Calculated properties

## LaRhPdSbAs, thin (100)-oriented layer, around 9 Å in thickness, indices relative to the ordered structure's axes, outermost Rh exchanged for Ni
HSE06 results
D(E) averaged from about 0.2 eV below to about 0.2 eV above EF: 0.404 states/eV per atom

## W4MoS6Te4 in Cm, isolated sheet, 2L
HISS+SOC results
remark: doubtful
EA: 3.40 eV

## InAlTe2 in R3m
PET-OMAD-S (machine-learned potential) results
bulk modulus B: 40 GPa

## ScRu2RhGa4 in R-3m, Si substituting for Ga (next to 6 Ga, 3 Rh, 4 Ru and 1 Sc), 1 in 16
r²SCAN results
substitutional energy: -0.15 eV